{"formula": "tetragonal YCuO2", "sg": "P4/mmm", "xc": "derived from the RPA on formation and cohesion (on r²SCAN's orbitals)", "ΔE_f per O atom (RPA) [eV]": -4.43}
{"formula": "orthorhombic In2O", "sg": "Cccm", "xc": "r2SCAN meta-GGA", "E_form [eV per atom]": -0.96}